Formula  Symmetry  System  Functional  Remark  Result
Ga2Al4P5As  P3m1  -  HSE06  -  lattice constant a 3.888 Å; lattice constant c 19.05 Å; density 3.177 g/cm³; mean distance to the nearest neighbour 2.372 Å; shortest distance from Al to its first shell of neighbours 2.365 Å; longest distance from Al to its first shell of neighbours 2.409 Å
RbNaPb2P2  P3m1  -  HSE06  -  calculated smallest direct gap 0.929 eV
PtRh3Al4 intermetallic  Im-3m  on the lattice of PtNi3Al4  HISS  -  calculated band gap 0.00 eV
strontium telluride SrTe3  P-42_1m  -  HSE06  -  calculated band gap 1.26 eV
Ba3CaTe2Se2  Imm2  -  PET-MAD-S 1.6 (machine-learned potential)  -  volume 37.3 Å³ per atom
Nb2SSeTe2  P3m1  P3m1 order with 20% unlike pairs  r2SCAN  doubtful: it includes the strain energy of another functional's geometry  energy relative to the P3m1 order with 0% unlike pairs -0.606 meV/atom
W4ReMo3Sn4 intermetallic  Amm2  -  SCAN+rVV10  -  density of states within about 0.4 eV of the Fermi level 0.404 states/eV per atom
AlYAu2  Fm-3m  -  OFR2  -  formation energy -0.72 eV per atom
indium cadmium antimonide InCdSb  R3m  -  PET-OMAD-S (machine-learned potential)  -  volume 27.0 Å³ per atom
tantalum selenide Ta2Se3  P2_1/m  +1.5% uniaxial strain along [100]  PBEsol  -  volume 19.5 Å³ per atom
niobium molybdenum telluride NbMo2Te6  C2/m  -  MS-PBEl  -  density of states within about 0.2 eV of the Fermi level 0.307 states/eV per atom
titanium zinc nitride Ti2ZnN  P6_3/mmc  +3.38% shear strain between [0001] and [11-20]  vdW-DF  -  density of states within about 0.2 eV of the Fermi level 0.595 states/eV per atom; energy relative to the unstrained cell 4.212 meV/atom; shear stress 2.862 GPa